MoOCl$_4$ at bare θ-TaN(0001) with Ta termination, coverage 1.12 per nm², reacted: split into MoCl2 (on Ta), O (on Ta) and 2 × Cl (on Ta), 1 Mo-O and 2 Mo-Cl bonds opened by rev-vdW-DF2 (remark: the surface is metastable, as it has a lower form) => shortest bond from adsorbate Mo to surface Ta 2.48 Å